Calculated properties

H atom on the mixed Al/Ni-terminated NiAl(110) surface bearing 6.4 NH/nm², slab cell with a surface area of 0.94 nm² / rev-vdW-DF2 / shortest H–Ni bond length between adsorbate and surface: 1.67 angstrom